trigonal Fe₅Ni intermetallic [P3̄m1]
functional: EAM (force field)
lowest optical-branch frequency at the BZ center (negative for an imaginary mode): 50.69 1/cm

cubic HfSe₂ (hafnium selenide) [Pa3̄], under 2 GPa
functional: DFT-PBE
remark: doubtful: it includes the strain energy of another functional's geometry
H − H(1T): 290.6 meV/atom